{"formula": "InGa2BSb4", "sg": "No. 160", "xc": "MACE-MPA-0 (machine-learned potential)", "frequency of the lowest Γ-point optical mode (negative values denote imaginary frequencies) [cm⁻¹]": 31.11}
{"formula": "NaAgHgSiSeTe3", "sg": "P1", "xc": "PBEsol", "elastic-constant Debye temperature T_D [K]": 143.7}
{"formula": "MoNi", "sg": "No. 123", "xc": "PBEsol", "DOS near E_F (about ±0.2 eV) [states/eV per atom]": 1.151, "mean carrier speed at the Fermi energy [10⁵ m/s]": 3.801, "VRH shear modulus G [GPa]": 95.68, "Hill-averaged Young's modulus [GPa]": 255.7, "C11 [GPa]": 457.6, "C12 [GPa]": 112.5}
{"formula": "HfTiCu", "sg": "No. 129", "xc": "PBEsol", "electrical resistivity at 300 K [uOhm cm]": 31}
{"formula": "LaY4LiS8", "sg": "No. 82", "xc": "MACE-MPA-0 (machine-learned potential)", "remark": "doubtful: the cell and its end members may not have kept one structure", "ΔE_mix vs. I-4 La5LiS8 and I-4 Y5LiS8 [meV/atom]": 10.02}
{"formula": "NaRbS", "sg": "No. 131", "xc": "PET-OMAD-S (machine-learned potential)", "heat of formation [eV per atom]": -0.9}
{"formula": "Ti2TaRh3", "sg": "P4/mmm", "xc": "HSE06", "calculated energy gap [eV]": 0.0}
{"formula": "rhombohedral tungsten disulphide", "case": "ε_[11-20] = +3.6%, uniaxial", "xc": "LDA", "strain energy per atom [meV/atom]": 15.34, "uniaxial stress σ (positive in tension) [GPa]": 7.827}
{"formula": "Mn4Zn3GaGe4", "sg": "Amm2", "xc": "PBEsol", "DOS near E_F (about ±0.4 eV) [states/eV per atom]": 0.447, "spin polarization around the Fermi energy [%]": -21.71, "maximum local spin moment [Bohr magnetons]": 2.099}
{"formula": "Cs2NaAlCl6", "sg": "Fm-3m", "xc": "PET-OMAD-S (machine-learned potential)", "cell volume per atom [Å3/atom]": 27}
{"formula": "Li7Sb", "sg": "No. 187", "xc": "r2SCAN+SOC", "heat of formation [eV per atom]": -0.3}
{"formula": "Ni2Ag3", "sg": "No. 166", "xc": "PBEsol", "DOS near E_F (about ±0.2 eV) [states/eV per atom]": 0.805, "spin polarization around the Fermi energy [%]": -32.30, "VRH shear modulus G [GPa]": 52.77, "Hill-averaged Young's modulus [GPa]": 141.8, "C11 [GPa]": 245.3, "C12 [GPa]": 118.0}